When Ir(cyclo[CCH2CH2CHCHCH2CH2CH])(EtCp) adsorbed on Ir(211) is calculated with rev-vdW-DF2, the shortest bond from adsorbate Ir to surface Ir is 2.64 Å, the shortest bond from adsorbate C to surface Ir is 2.07 Å, the shortest bond from adsorbate H to surface Ir is 1.85 Å, the longest C-C bond length within the adsorbate is 1.55 Å, the longest Ir-C bond length within the adsorbate is 2.19 Å and the longest C-H bond length within the adsorbate is 1.17 Å.